In₇Se₂S₇ (space group #12) by r²SCAN+rVV10 => photon-energy span of the optically clear window above the lowest-lying plasmon mode 0.00 eV, width of the spectral range with hyperbolic behavior 0.00 eV, CIE 1976 a,b chroma 13, CIELAB L* 50, colour coordinate a* -1, CIELAB b* -13
RaNbO₃ (space group #194) by DFT (r2SCAN) => photon-energy span of the optically clear window above the lowest-lying plasmon mode 0.00 eV, width of the spectral range with hyperbolic behavior 0.00 eV, CIE 1976 a,b chroma 11, CIELAB L* 35, colour coordinate a* 8, CIELAB b* -6
SrHf2N3 (space group P-3m1) by DFT (r2SCAN) => photon-energy span of the optically clear window above the lowest-lying plasmon mode 0.00 eV, width of the spectral range with hyperbolic behavior 0.00 eV, CIE 1976 a,b chroma 38, CIELAB L* 36, colour coordinate a* 34, CIELAB b* -16
Na₂Ga₁₁O₁₇ (space group #166) by DFT (r2SCAN) => photon-energy span of the optically clear window above the lowest-lying plasmon mode 4.21 eV, width of the spectral range with hyperbolic behavior 0.00 eV, CIE 1976 a,b chroma 12, CIELAB L* 21, colour coordinate a* -3, CIELAB b* -12
Ca₂Nd₂TeSe₃ (space group #139) by DFT (r2SCAN) => photon-energy span of the optically clear window above the lowest-lying plasmon mode 0.00 eV, width of the spectral range with hyperbolic behavior 0.00 eV, CIE 1976 a,b chroma 22, CIELAB L* 32, colour coordinate a* 16, CIELAB b* -16
Sc5Zr2TiN8 (space group R-3m) by DFT (r2SCAN) => photon-energy span of the optically clear window above the lowest-lying plasmon mode 0.07 eV, width of the spectral range with hyperbolic behavior 0.00 eV, CIE 1976 a,b chroma 24, CIELAB L* 44, colour coordinate a* 23, CIELAB b* -5
Mg₂SiB₆ (space group #191) by DFT (r2SCAN) => photon-energy span of the optically clear window above the lowest-lying plasmon mode 0.00 eV, width of the spectral range with hyperbolic behavior 0.19 eV, CIE 1976 a,b chroma 3, CIELAB L* 77, colour coordinate a* -2, CIELAB b* -2
Ac₂O₂Te₅ (space group #63) by DFT (r2SCAN) => photon-energy span of the optically clear window above the lowest-lying plasmon mode 0.18 eV, width of the spectral range with hyperbolic behavior 3.09 eV, CIE 1976 a,b chroma 2, CIELAB L* 87, colour coordinate a* -1, CIELAB b* 2
Sc₂HfN₃ (space group #164) by DFT (r2SCAN) => photon-energy span of the optically clear window above the lowest-lying plasmon mode 0.75 eV, width of the spectral range with hyperbolic behavior 0.00 eV, CIE 1976 a,b chroma 69, CIELAB L* 45, colour coordinate a* 69, CIELAB b* -1
Tm₅S₇ (space group #12) by r²SCAN+rVV10 => photon-energy span of the optically clear window above the lowest-lying plasmon mode 1.52 eV, width of the spectral range with hyperbolic behavior 0.06 eV, CIE 1976 a,b chroma 12, CIELAB L* 45, colour coordinate a* -1, CIELAB b* -12
BaNiH₃ (space group #221) by DFT (r2SCAN) => photon-energy span of the optically clear window above the lowest-lying plasmon mode 0.00 eV, CIE 1976 a,b chroma 6, CIELAB L* 53, colour coordinate a* 6, CIELAB b* 1, lowest plasma energy Ep over electric-field directions 2.80 eV
NaCl-type indium monoselenide by r²SCAN+rVV10 => photon-energy span of the optically clear window above the lowest-lying plasmon mode 0.44 eV, width of the spectral range with hyperbolic behavior 0.00 eV, CIE 1976 a,b chroma 33, CIELAB L* 47, colour coordinate a* 3, CIELAB b* -33